Computed values

Within ωB97M-V//ωB97X-D3(BJ), gaseous La(NCO)3 (name: tris(isocyanato)lanthanum) is found to have a La 6s contribution to the orbital occupied by the extra electron at the optimized anion geometry of 45 %, a La 5d contribution to the orbital occupied by the extra electron at the optimized anion geometry of 43 %, a fraction of the excess-electron orbital not spanned by the occupied free-atom shells at the anion equilibrium geometry of 12 % and a √⟨r²⟩ of the excess-electron orbital at the anion's equilibrium structure of 2.3 Å.